Simulation summary

## PrOCl in P4/nmm, -3% biaxial strain in the (001) plane
LDA results
density of states within about 0.2 eV of the Fermi level: 3.207 states/eV per atom
spin polarisation near the Fermi level: 100 %
largest spin moment on one atom: 1.891 μB
energy relative to the unstrained cell: 14.04 meV/atom
mean in-plane stress, positive in tension: -4.845 GPa